Computed values

DD-PBE0 on HSE06 geometries run on InP, point defect In_P, charge -1, spin 1/2, about Cs symmetry, nucleus: In with 3 P at 2.58 Å and 1 In at 2.63 Å, 2.63 Å from the atom with the most spin finished: local spin population from Voronoi analysis = 0.005 electrons
PBEsol on HSE06 geometries run on diamond cubic Si (Fd-3m), In on Si's site next to S on Si's site, charge 0, spin 1/2, about C3v symmetry, nucleus: In with 3 Si at 2.52 Å and 1 S at 2.69 Å, part of the defect, 3.99 Å from the atom with the most spin (remark: probably depends on the cell's size) finished: local spin population from Voronoi analysis = 0.018 electrons
DD-PBE0 on HSE06 geometries run on hexagonal La2O3 (P-3m1), point defect Y_La, charge -1, spin 1/2, about Cs symmetry, nucleus: La with 7 O at 2.35 to 2.83 Å, 3.83 Å from the atom with the most spin, mean of 2 alike (remark: the defect's images may have set the spin's place) finished: local spin population from Voronoi analysis = 0.071 electrons
r2SCAN on HSE06 geometries run on rutile SnO2 (P42/mnm), F on O's site next to Zn on Sn's site, charge 0, spin 1/2, about Cs symmetry, nucleus: Sn with 6 O at 1.99 to 2.16 Å, 2.16 Å from the atom with the most spin finished: local spin population from Voronoi analysis = -0.007 electrons
r2SCAN on HSE06 geometries run on monoclinic HfO2 (P21/c), Zr on Hf's site next to interstitial Cu, charge +2, spin 1/2, about C1 symmetry, nucleus: Cu with 4 O at 1.90 to 1.91 Å and 2 Hf at 2.55 Å, part of the defect and with the most spin finished: local spin population from Voronoi analysis = 0.568 electrons
PBEsol on HSE06 geometries run on GaP, point defect Os_Ga, charge 0, spin 1/2, about C3v symmetry, nucleus: P with 1 Os at 2.27 Å and 3 Ga at 2.37 to 2.40 Å, 2.27 Å from the atom with the most spin, mean of 3 alike finished: local spin population from Voronoi analysis = 0.043 electrons
r2SCAN on HSE06 geometries run on monoclinic ZrO2 (P21/c), Mg on Zr's site next to interstitial H, charge 0, spin 1/2, about C1 symmetry, nucleus: O with 1 Mg at 2.12 Å and 3 Zr at 2.15 to 2.26 Å, 2.61 Å from the atom with the most spin (remark: this charge is never the stable one) finished: local spin population from Voronoi analysis = 0.035 electrons
PBEsol on HSE06 geometries run on ordered Hf0.5Zr0.5O2 (Pc), point defect Y_Hf, polar orthorhombic phase, Hf and Zr in alternate (001) planes, charge 0, spin 1/2, about C1 symmetry, nucleus: Hf with 7 O at 2.09 to 2.21 Å, 2.13 Å from the atom with the most spin (remark: a lower, rearranged state exists; the defect's images may have set the spin's place) finished: local spin population from Voronoi analysis = -0.007 electrons